Formula; System; Method; Remark; Binding energy E_b of the molybdenum 3d5/2 level with respect to the Fermi energy after calibration to one experimental line [eV]; Molybdenum 3d5/2 core-electron binding energy shift (ΔCEBE) from the same level in the substrate [eV]
adsorbate-free Mo (110) facet; "surface Mo atom (bonded to 10 Mo, and to F and B of the adsorbate; 0.1 Å above the adsorbate-free surface's top heavy atom; one of 3 alike) beside intact adsorbed BF3, surface coverage 0.89 nm⁻²"; RPBE ΔSCF on r2SCAN+rVV10 geometries; its lab check passed, but had no case like this; 227.85; -0.04